Within r2SCAN meta-GGA, AlZn3Nb12 (space group Pmmm) is found to have an average Bader volume of Nb of 17.6 Å³, an average Bader volume of Zn of 16.2 Å³ and an average Bader volume of Al of 15.0 Å³. Within r²SCAN+rVV10, β-TeO2 (space group Pbca) is found to have an average Bader volume of Te of 16.7 Å³ and an average Bader volume of O of 14.5 Å³. V2CsOS2 (space group P4/mmm) was studied in r2SCAN meta-GGA, where its average Bader volume of Cs equals 33.3 Å³, its average Bader volume of V equals 9.7 Å³, its average Bader volume of O equals 12.1 Å³ and its average Bader volume of S equals 27.2 Å³. InAg3 (space group Pmm2) was studied in r2SCAN meta-GGA, where its average Bader volume of Ag equals 18.4 Å³ and its average Bader volume of In equals 18.6 Å³. WNb2Ta (space group F-43m) was studied in r2SCAN meta-GGA, where its average Bader volume of Ta equals 16.8 Å³, its average Bader volume of Nb equals 15.8 Å³ and its average Bader volume of W equals 21.0 Å³. Co2CeAs2 (space group I4/mmm) was studied in r2SCAN meta-GGA, where its average Bader volume of Ce equals 19.9 Å³, its average Bader volume of Co equals 12.5 Å³ and its average Bader volume of As equals 19.0 Å³. Within r²SCAN+rVV10, C18H16CdN14O2 (space group P-1) is found to have an average Bader volume of Cd of 14.7 Å³, an average Bader volume of C of 9.5 Å³, an average Bader volume of O of 18.4 Å³, an average Bader volume of N of 13.0 Å³ and an average Bader volume of H of 4.8 Å³. Within r²SCAN+rVV10, MnK6Se4 (space group P63mc) is found to have an average Bader volume of K of 22.9 Å³, an average Bader volume of Mn of 15.2 Å³ and an average Bader volume of Se of 46.8 Å³. Within r²SCAN+rVV10, C15H8BrCl2FO (space group Pc) is found to have an average Bader volume of C of 10.3 Å³, an average Bader volume of H of 6.6 Å³, an average Bader volume of O of 18.5 Å³, an average Bader volume of Br of 34.0 Å³, an average Bader volume of Cl of 29.8 Å³ and an average Bader volume of F of 16.4 Å³. UGaInCl6 (space group P-31c) was studied in r²SCAN+U, where its average Bader volume of In equals 33.2 Å³, its average Bader volume of Ga equals 24.5 Å³, its average Bader volume of U equals 19.2 Å³ and its average Bader volume of Cl equals 35.8 Å³. C6H10Cl2Cu2N2O2 (space group C2/c) was studied in r²SCAN+rVV10, where its average Bader volume of N equals 10.3 Å³, its average Bader volume of H equals 6.0 Å³, its average Bader volume of Cu equals 13.8 Å³, its average Bader volume of C equals 9.6 Å³, its average Bader volume of O equals 19.7 Å³ and its average Bader volume of Cl equals 31.2 Å³. ZnPd2NiSc4 (space group R-3m) was studied in r2SCAN meta-GGA, where its average Bader volume of Sc equals 11.2 Å³, its average Bader volume of Ni equals 21.6 Å³, its average Bader volume of Pd equals 26.2 Å³ and its average Bader volume of Zn equals 21.2 Å³. La3Ga4Cl (space group I4/mcm) was studied in r2SCAN meta-GGA, where its average Bader volume of La equals 23.6 Å³, its average Bader volume of Ga equals 24.4 Å³ and its average Bader volume of Cl equals 23.3 Å³. Within r2SCAN meta-GGA, Al2MnY6 (space group P-62m) is found to have an average Bader volume of Y of 21.3 Å³, an average Bader volume of Mn of 39.4 Å³ and an average Bader volume of Al of 40.7 Å³. Within r2SCAN meta-GGA, Zn4Sr2Ba (space group Immm) is found to have an average Bader volume of Ba of 29.4 Å³, an average Bader volume of Sr of 25.1 Å³ and an average Bader volume of Zn of 32.8 Å³. ThGeN (space group P21/m) was studied in r2SCAN meta-GGA, where its average Bader volume of Th equals 20.6 Å³, its average Bader volume of Ge equals 27.0 Å³ and its average Bader volume of N equals 13.7 Å³. CoLa2BaO5 (space group Immm) was studied in r²SCAN+U, where its average Bader volume of Ba equals 24.7 Å³, its average Bader volume of La equals 18.2 Å³, its average Bader volume of Co equals 9.2 Å³ and its average Bader volume of O equals 14.0 Å³. NiCu7Zn4 (space group P-1) was studied in r2SCAN meta-GGA, where its average Bader volume of Ni equals 12.2 Å³, its average Bader volume of Cu equals 12.0 Å³ and its average Bader volume of Zn equals 11.9 Å³. AgTeO4 (space group P-1) was studied in r2SCAN meta-GGA, where its average Bader volume of Ag equals 17.6 Å³, its average Bader volume of Te equals 8.7 Å³ and its average Bader volume of O equals 13.2 Å³. ordered inverse spinel SnZn2O4 (space group P4122) was studied in r2SCAN meta-GGA, where its average Bader volume of Zn equals 9.9 Å³, its average Bader volume of Sn equals 9.8 Å³ and its average Bader volume of O equals 12.8 Å³. C21H17NO (space group Pc) was studied in r²SCAN+rVV10, where its average Bader volume of C equals 10.5 Å³, its average Bader volume of H equals 6.3 Å³, its average Bader volume of O equals 17.7 Å³ and its average Bader volume of N equals 11.7 Å³. Ir5NbZr6 (space group Cmmm) was studied in r2SCAN meta-GGA, where its average Bader volume of Zr equals 13.1 Å³, its average Bader volume of Nb equals 19.0 Å³ and its average Bader volume of Ir equals 23.7 Å³. CoAgF5 (space group C2/c) was studied in r²SCAN+U, where its average Bader volume of Ag equals 16.0 Å³, its average Bader volume of Co equals 7.2 Å³ and its average Bader volume of F equals 14.4 Å³. Ga9Co2Sc3 (space group Immm) was studied in r2SCAN meta-GGA, where its average Bader volume of Sc equals 11.7 Å³, its average Bader volume of Co equals 14.2 Å³ and its average Bader volume of Ga equals 17.4 Å³.